First-principles data

SnSSe (P3m1), 2D slab, 2-layer slab | LDA | electron affinity χ 5.80 eV
normal spinel In₂MgO₄, Vac_Mg× center, supercell size: 28 atoms | AM05 | net spin magnetisation per cell 2 μ_B | highest spin moment of any atom 0.365 μ_B
CoNiSi4 (Pmmn), neutral N interstitial, 24-atom cell | PBEsol | maximum atomic displacement in the host lattice 0.288 angstrom
B₃C₆PN₂ (P1) | r²SCAN | volume per atom 6.7 Å^3/atom
cubic GaP | PBEsol | lattice parameter a 5.434 angstrom [measured: a = 5.45 Å (zincblende, 300 K)]
WRuN (P4/nmm) | revTPSS | D(E) averaged from about 0.4 eV below to about 0.4 eV above E_F 0.677 states/eV per atom
Cu2Al3 (P-3m1), neutral H interstitial, 30-atom cell | PBE | D(E) averaged from about 0.4 eV below to about 0.4 eV above E_F 0.276 states/eV per atom
L10 PtPd | PBE (remark: doubtful) | D(E) averaged from about 0.4 eV below to about 0.4 eV above E_F 1.582 states/eV per atom